DFT results

Within PBEsol, a Cl-for-Se substitution (ClSe) in Pb2MgS2Se [P3m1] (site fraction 1/4) is found to have a substitution energy E_sub of -0.3 eV.
Within HSE06, VFr2OF5 [I4mm] is found to have a theoretical lowest direct bandgap of 4.928 eV.
Within HSEsol, a 2D form of PtS2 is found to have an EA of 4.4 eV.
PdSe6Cl2 [P21/c] was studied in r²SCAN+D3(BJ), where its lattice parameter a equals 4.321 Å, its unit cell dimension b equals 8.497 Å, its c lattice constant equals 12.95 Å and its conventional unit-cell parameter β equals 99.56 deg.